| Crystal | Symmetry | System | Functional | Remark | Result |
|---|---|---|---|---|---|
| B2 MgRh | - | - | r²SCAN | not checked against measurements | squared Drude plasma energy 51.9 eV² |
| Mo(CO)6* dissociation into Mo(CO)5* and CO* on H-precovered Mo(110) (11.4 H/nm²) | - | slab cell with a surface area of 1.75 nm² | rev-vdW-DF2 | - | Mo-C distance in the transition state (breaking bond) 2.76 Å; magnitude of the transition state's imaginary frequency (rigid slab) 100 cm-1; net Bader charge on the adsorbate in the transition state -2.67 e; zero-point correction to the forward barrier -0.01 eV |
| Σ29 (520)[001] symmetric tilt grain boundary in bcc Ta | - | - | PBEsol + Landauer transport | the same calculation in r2SCAN missed its lab check | specific resistance 0.702 fΩ m²; mean electron reflection probability 55.8 %; Landauer conductance per area 0.7951 ×10¹⁵ S/m² |
| P21/c monoclinic phase of Hf<sub>0.5</sub>Zr<sub>0.5</sub>O<sub>2</sub> with Ba dopants at 3.12% of cation sites and charge-neutralizing O vacancies at 1.56% of sites | - | in-plane lattice fixed to the polar phase's (001) plane at +2% biaxial strain, most stable orientation of this phase, one Zr<sub>16</sub>Hf<sub>15</sub>BaO<sub>63</sub> special quasirandom structure | r²SCAN+rVV10 | not checked against measurements | mean static permittivity (at fixed strain) 18.8; static permittivity normal to the film (at fixed strain, with its long axis in the film's plane and its twofold axis in the film's plane) 20.9; mean optical permittivity 4.69; lowest principal static permittivity (at fixed strain) 15.9; middle principal static permittivity (at fixed strain) 19.4; highest principal static permittivity (at fixed strain) 21.0 |
| amorphous SiO2 with 4.1 OH per nm² | - | reaction [C2H2N3]* + Hf(NMe2)4 → NMe2* + [C2H2N3]Hf(NMe2)3 (Hf(NMe2)4 = tetrakis(dimethylamido)hafnium) at a full inhibitor layer of 1,2,4-triazole (bound by triazole + OH* → C2H2N3* + H2O; 3.4 per nm²), less one molecule per cell,, 1.45 nm² cell, gas at 10 Pa | transition-state theory on rev-vdW-DF2//r²SCAN+rVV10 | not checked against measurements; one patch of a glass that a learned potential made; the slab has a lower form; with estimated vibrations | log10 of the net rate per site in s⁻¹, ignoring competing reactions (150 °C) -0.3; log10 of the net rate per site in s⁻¹, ignoring competing reactions (250 °C) -1.3; log10 of the net rate per site in s⁻¹, ignoring competing reactions (350 °C) -1.9 |
| Si-O bond breaking by H<sub>3</sub>PO<sub>4</sub>(aq) plus H<sub>3</sub>O⁺(aq) in SiO<sub>2</sub> modeled as a SiF<sub>3</sub>-OSiH<sub>3</sub> cluster | - | explicit solvation by 3 extra waters, 1 molar etchant in preassociated form, associative channel | B3LYP-D4/C-PCM | this method missed its lab check; rough, as its top isn't a saddle | Gibbs energy rise at 25 °C (between the two points that set ωB97M-V's barrier) 45.9 kJ/mol |
| gaseous La(iPrCp)3 | - | name: tris(isopropylcyclopentadienyl)lanthanum | ωB97X-D3(BJ) | - | shortest La-C distance (center to ligand) 2.785 Å; longest La-C distance (center to ligand) 2.850 Å; smallest iPrCp-La-iPrCp angle 119 degrees; largest iPrCp-La-iPrCp angle 120 degrees |
| the gas-phase dissociative ionization e⁻ + CH2FCF3 → CF3CHF + H⁺ + 2 e⁻ | - | parent molecule: 1,1,1,2-tetrafluoroethane | CCSD(T)//ωB97X-D3(BJ) | - | thermochemical threshold energy at 0 K 17.95 eV |
| ordered Sc<sub>0.125</sub>Al<sub>0.875</sub>N | #8 | W interstitial (W<sub>i</sub>), chemically ordered alloy | r²SCAN | - | Bader charge of the W atom (defect charge +6) 2.51 e; Bader charge of the W atom (defect charge +5) 2.21 e; Bader charge of the W atom (defect charge +4) 1.81 e; Bader charge of the W atom (defect charge +3) 1.43 e; Bader charge of the W atom (defect charge +1) 0.35 e; Bader charge of the W atom (defect charge 0) -0.12 e |
| Co(iPr-amd)2 adsorbed on Co(0001) | - | iPr-amd: N,N'-diisopropylacetamidinate | r²SCAN+rVV10//rev-vdW-DF2 | the same calculation in rev-vdW-DF2 missed its lab check; may be bound too weakly, as this method favours another spin | adsorption energy (negative if bound) -3.11 eV; formation energy (against Co(s), CH4(g), NH3(g) and H2(g)) 13.47 eV |
| gas-phase dissociative electron attachment e⁻ + SiH(NMe2)2 → SiH(NMe2)⁻ + NMe2 | - | - | B2GP-PLYP-D3(BJ)//ωB97X-D3(BJ) | not checked against measurements | thermochemical threshold energy at 0 K 2.22 eV |
| an isolated pair of neutral O and Cr atoms | - | lowest electronic state found, head-on collision, by centre-of-mass energy | scalar-relativistic ωB97M-V | not checked against measurements | distance of closest approach (at 1000 eV) 0.3687 Å; distance of closest approach (at 3000 eV) 0.2284 Å |
| H-covered Si(001)-(2×1) with unrebonded SB step edges, apart from the reacting sites | - | reaction Ge2H6(g) → Ge2H5* + H* (dissociative adsorption) at two neighbouring atoms of a step's edge (bare Si and bare Si), 4.73 nm² supercell | RPBE//r²SCAN+rVV10 | r2SCAN+rVV10 missed its lab check on barriers; a barrierless path may exist; a spin crossing wasn't calculated | activation barrier (from the adsorbed state) 0.07 eV; transition-state energy (relative to the separated reactants) 0.41 eV; reverse barrier 2.17 eV; overall barrier (largest rise from any state to a later one) 0.41 eV |
| wurtzite Ga<sub>0.75</sub>Sc<sub>0.25</sub>N doped with 33.3% Al on the cation sites | - | zero stress, one Ga<sub>20</sub>Al<sub>16</sub>Sc<sub>12</sub>N<sub>48</sub> special quasirandom structure (SQS) | r²SCAN+rVV10 | - | mean Bader charge of Ga 1.64 e; mean Bader charge of Al 2.50 e; mean Bader charge of Sc 1.89 e; mean Bader charge of N -1.99 e |
| β-Si3N4(0001) with 6.0 F and 6.0 NH per nm² | - | recoil ejection of NH from the surface, kick 50° from the outward normal at a random open azimuth to the group NH as a whole, which has 2 N-Si bonds to the surface and whose N lies 1.32 Å below the highest atom, 1.50 nm² cell at 0 K | r²SCAN+rVV10 on r²SCAN geometries | not checked against measurements | frozen-atom removal energy (to take neutral NH far away with every atom frozen) 7.74 eV |
| gas-phase reaction Hf(MeCp)2Me(OMe) + H2O → Hf(MeCp)2(OH)(OMe) + CH4 | - | - | transition-state theory on r²SCAN-D4//PBE0-D3(BJ) | not checked against measurements; the barrier from the reactants' complex may be much higher | log10 of the rate per molecule in s⁻¹ under 100 Pa of the co-reactant (200 °C) -3.2; log10 of the rate per molecule in s⁻¹ under 100 Pa of the co-reactant (300 °C) -2.3; log10 of the rate per molecule in s⁻¹ under 100 Pa of the co-reactant (400 °C) -1.6 |